{"formula": "Ag at the (20-21)[1-210] symmetric tilt grain boundary in hcp Ru", "case": "substituting for Ru, 4.18 solute atoms per nm²", "xc": "r²SCAN", "closest Ag-Ag approach [Å]": 2.70, "d_min(Ag-Ru) [Å]": 2.72, "Q_Bader of solute Ag [e]": -0.06, "Δδ_n (normal expansion, relative to clean GB) [Å]": 0.10}